r²SCAN gives Ag diffusion via vacancies in vanadium(III) nitride (P$\bar{6}$m2) (substituting for N, as a complex with a vacant N site) (remark: not checked against measurements; an upper bound; activation energies built on it missed their lab check) a migration barrier within the (001) plane of 3.42 eV, an upper limit on the migration energy for diffusion in all three dimensions of 3.90 eV and a maximum saddle-point energy of the dopant-moving jumps, with the lowest dopant–vacancy pair as zero of 1.35 eV.